Computed values

[PET-OMat-S (machine-learned potential)] intermetallic Fe2Ni(10-10) surface (P-3m1, #164), 14.0 Å slab: surface formation energy = 2.24 J m-2